At the PBEsol level, a neutral vacancy on the S sublattice (site 1 of 4) in a sheet of Mo3 S4 Te2 (27 atoms/cell) (remark: doubtful) shows an E<sub>vac</sub> − E<sub>CBM</sub> of 3.99 eV.
According to LDA, a (110)-oriented surface of B1 yttrium nitride (slab thickness = 3.5 Å) has an E<sub>vac</sub> − E<sub>CBM</sub> of 2.20 eV.
According to r²SCAN, a (010)-oriented surface of yttria [Pccn, #56] (slab thickness = 12.1 Å) has an E<sub>vac</sub> − E<sub>CBM</sub> of 1.55 eV. Experiment gives Y2O3 (Ia-3) an electron affinity of 1.84 eV.
According to rSCAN, the (010) surface of Si2GeN4 [P21/m] (7.5 Å film) has an E<sub>vac</sub> − E<sub>CBM</sub> of 4.91 eV.
At the HSE06@PBE level, a (010)-oriented surface of ordered In<sub>0.5</sub>Ga<sub>0.5</sub>N [Pmc2<sub>1</sub>, #26] (slab thickness = 17.5 Å) shows an E<sub>vac</sub> − E<sub>CBM</sub> of 4.44 eV.
At the LDA level, a freestanding sheet of ordered BiBr<sub>1.5</sub>I<sub>1.5</sub> [Cm, #8] (number of layers: 1) (remark: doubtful) shows an E<sub>vac</sub> − E<sub>CBM</sub> of 4.29 eV.
According to PBE+D3(BJ), a freestanding sheet of sodium tetrachlorobismuthate [C2/m, #12] (number of layers: 1) has an E<sub>vac</sub> − E<sub>CBM</sub> of 4.72 eV.
According to r²SCAN, a (100)-oriented surface of ordered GaAs<sub>0.4</sub>Sb<sub>0.6</sub> [Imm2, #44] (slab thickness = 4.2 Å) has an E<sub>vac</sub> − E<sub>CBM</sub> of 3.80 eV.
At the PBE level, a (100)-oriented surface of ordered Hf<sub>0.5</sub>Ti<sub>0.5</sub>O<sub>2</sub> [P-42<sub>1</sub>m, #113] (slab thickness = 7.1 Å) shows an E<sub>vac</sub> − E<sub>CBM</sub> of 4.98 eV.
At the HSE06@PBE level, a (11-20)-oriented surface of ordered Mg<sub>0.5</sub>Hg<sub>0.5</sub>Se [P3m1, #156] (slab thickness = 4.3 Å) shows an E<sub>vac</sub> − E<sub>CBM</sub> of 3.45 eV.
According to PBE, the (111) surface of vacancy-ordered double perovskite Rb2TiCl6 [Fm-3m] (11.8 Å film) has an E<sub>vac</sub> − E<sub>CBM</sub> of 4.49 eV.
According to LDA, the (010) surface of monoclinic KO3Cl [P21/m] (16.8 Å film) has an E<sub>vac</sub> − E<sub>CBM</sub> of 1.86 eV.